Simulation summary

crystal; method; remark; result
single Mo adatom on W(1 ML, pseudomorphic)/Ta(110); transition-state theory on PBEsol with r2SCAN+rVV10's prefactor; "not checked against measurements; the added element's arrangement is assumed"; "adatom hop rate per path along the easy diffusion direction at 25 °C 0.00012 s⁻¹; adatom hop rate per path along the easy diffusion direction at 100 °C 0.25 s⁻¹; adatom hop rate per path along the easy diffusion direction at 250 °C 1500 s⁻¹; adatom hop rate per path along the easy diffusion direction at 400 °C 180000 s⁻¹"
lone Pt ad-atom on Ni(111); transition-state theory on r2SCAN+rVV10 with RPBE's prefactor; "this method missed its lab check on barriers; only a scale, as the barrier is under 3 kT"; "adatom hop rate per path along the easy diffusion direction at 250 °C 1.2e+11 s⁻¹; adatom hop rate per path along the easy diffusion direction at 400 °C 2e+11 s⁻¹"
single Pt adatom on uncoated TiN(100); transition-state theory on RPBE with r2SCAN+rVV10's prefactor; "the same calculation in r2SCAN+rVV10 missed its lab check on barriers; the program warned about an electronic state; only a scale, as the barrier is under 3 kT"; adatom hop rate per path along the easy diffusion direction at 400 °C 9.5e+10 s⁻¹
a single Cl adatom on Ti(0001); transition-state theory on r2SCAN+rVV10 with PBEsol's prefactor; this method missed its lab check on barriers; "adatom hop rate per path along the easy diffusion direction at 25 °C 1.3e+08 s⁻¹; adatom hop rate per path along the easy diffusion direction at 100 °C 9.8e+08 s⁻¹; adatom hop rate per path along the easy diffusion direction at 250 °C 1e+10 s⁻¹; adatom hop rate per path along the easy diffusion direction at 400 °C 3.7e+10 s⁻¹"
single Ru adatom on Mo(110) with 0.25 ML Pt substituted into the top layer; transition-state theory on PBEsol with r2SCAN+rVV10's prefactor; "not checked against measurements; the added element's arrangement is assumed"; "adatom hop rate per path along the easy diffusion direction at 25 °C 6e-07 s⁻¹; adatom hop rate per path along the easy diffusion direction at 100 °C 0.0030 s⁻¹; adatom hop rate per path along the easy diffusion direction at 250 °C 48 s⁻¹; adatom hop rate per path along the easy diffusion direction at 400 °C 10000 s⁻¹"
single aluminum adatom on the clean (100) surface of silicon with a p(2×2) buckled-dimer reconstruction; transition-state theory on r2SCAN+rVV10; "this method missed its lab check on barriers; may depend on the cell and k-mesh"; "adatom hop rate per path along the easy diffusion direction at 25 °C 3e+07 s⁻¹; adatom hop rate per path along the easy diffusion direction at 100 °C 3.1e+08 s⁻¹; adatom hop rate per path along the easy diffusion direction at 250 °C 4.4e+09 s⁻¹; adatom hop rate per path along the easy diffusion direction at 400 °C 1.9e+10 s⁻¹"
single Cu adatom on Cu(111) with 1/4 ML of adsorbed I; transition-state theory on PBEsol with r2SCAN+rVV10's prefactor; "not checked against measurements; the added element's arrangement is assumed"; "adatom hop rate per path along the easy diffusion direction at 25 °C 2.1e+10 s⁻¹; adatom hop rate per path along the easy diffusion direction at 100 °C 5.3e+10 s⁻¹"
Rh self-adatom on Rh(111); transition-state theory on PBEsol; "the same calculation in r2SCAN+rVV10 missed its lab check on barriers; functionals disagree on its spin"; "adatom hop rate per path along the easy diffusion direction at 25 °C 7.8e+09 s⁻¹; adatom hop rate per path along the easy diffusion direction at 100 °C 2.4e+10 s⁻¹; adatom hop rate per path along the easy diffusion direction at 250 °C 8.6e+10 s⁻¹"